{"compound": "Cu2SiSe3 (001)", "space_group": "Cc, No. 9", "system": "top layer a half-occupied layer of Se, then 2 Cu", "method": "r²SCAN", "electron work function [eV]": 5.85}
{"compound": "ScPdGe", "space_group": "P-62m", "system": "(10-10) surface, ending in Pd over Ge", "method": "r²SCAN", "electron work function [eV]": 4.28}
{"compound": "MoRu3 (0001)", "space_group": "P-6m2, No. 187", "system": "top layer Ru, then Mo", "method": "r²SCAN", "electron work function [eV]": 4.58}
{"compound": "Ba3AlO5 (001)", "space_group": "I4/mcm, No. 140", "system": "top layer 2 O, then BaAl", "method": "r²SCAN", "electron work function [eV]": 6.01}
{"compound": "TaS5 (001)", "space_group": "P2_1/m, No. 11", "system": "top layer 2 S, then S", "method": "r2SCAN+rVV10", "electron work function [eV]": 4.94}
{"compound": "MgCu4Sn-type LaMgNi4 (100)", "system": "top layer a half-occupied layer of La, then 2 Ni", "method": "r²SCAN", "electron work function [eV]": 2.89}
{"compound": "La5Pt2O12 (001)", "space_group": "C2/m, No. 12", "system": "top layer La, then 2 O", "method": "r²SCAN", "electron work function [eV]": 2.34}
{"compound": "ScRe2 (0001)", "space_group": "P6_3/mmc, No. 194", "system": "top layer a half-occupied layer of Re, then Sc", "method": "r²SCAN", "electron work function [eV]": 2.93}